First-principles data

MgN₄Si₂Zn (P2₁, #4), +0.8% strain applied along the [100] axis | PBEsol | longest Mg bond length in the first coordination shell 2.113 Å | mean strain normal to the load axis -0.200 %
Cd₂MgSeTe₂ (Cm, #8), +1.5% strain applied along the [010] axis | PBEsol | longest Mg bond length in the first coordination shell 2.795 Å | mean strain normal to the load axis -0.530 %
ordered Mg₀.₈₇₅Zn₀.₁₂₅O (P2/m, #10), under 4.5 GPa | PBE | longest Mg bond length in the first coordination shell 2.116 Å | ΔV/V -2.724 %
Mg₂O₃Zn (C2/m, #12), biaxial ε∥ = -3%, (001) plane | PBEsol | longest Mg bond length in the first coordination shell 2.138 Å | εzz (z normal to the (001) plane) 2.292 %
high-temperature clinoenstatite (magnesium metasilicate) (C2/c, #15), biaxial ε∥ = -3%, (001) plane | r²SCAN | longest Mg bond length in the first coordination shell 2.285 Å | εzz (z normal to the (001) plane) 2.337 %
Mg2Cd2Se3Te (Cm), +2.4% biaxial strain in the (001) plane | PBE | longest Mg bond length in the first coordination shell 2.834 Å | εzz (z normal to the (001) plane) -2.926 %
BMgNaO₃ (C2/c, #15), +0.5% strain applied along the [100] axis | PBE | longest Mg bond length in the first coordination shell 2.137 Å | mean strain normal to the load axis -0.071 %
Mg₃N₈W₂Zn₃ (Pm, #6), biaxial ε∥ = -1.5%, (001) plane | PBEsol | longest Mg bond length in the first coordination shell 2.095 Å | εzz (z normal to the (001) plane) 1.383 %
Mg3Zn2S5 (Immm) | PBEsol | longest Mg bond length in the first coordination shell 2.598 Å
karrooite (magnesium dititanate) (Cmcm, #63), biaxial ε∥ = -1%, (001) plane | PBE | longest Mg bond length in the first coordination shell 2.233 Å | εzz (z normal to the (001) plane) 0.812 %
MgMnZnN3 (Cc), -2.4% biaxial strain in the (100) plane | PBE | longest Mg bond length in the first coordination shell 2.102 Å | εzz (z normal to the (100) plane) 2.215 %
Mg10AlAs (Amm2), -1.2% uniaxial strain along [010] | PBEsol | longest Mg bond length in the first coordination shell 3.268 Å | mean strain normal to the load axis 0.242 %
MgO₂Sn (Imma, #74), -2.4% strain applied along the [010] axis | r2SCAN+D3(BJ) | longest Mg bond length in the first coordination shell 1.974 Å | mean strain normal to the load axis 0.971 %
MgO₆Zn₅ (C222, #21), -1.5% strain applied along the [001] axis | PBEsol | longest Mg bond length in the first coordination shell 1.965 Å | mean strain normal to the load axis 0.657 %
MgPb (Pmma) | PBEsol | longest Mg bond length in the first coordination shell 3.799 Å
MgPb₂S₂Se (Immm, #71), biaxial ε∥ = -2.4%, (001) plane | PBE | longest Mg bond length in the first coordination shell 2.874 Å | εzz (z normal to the (001) plane) 1.777 %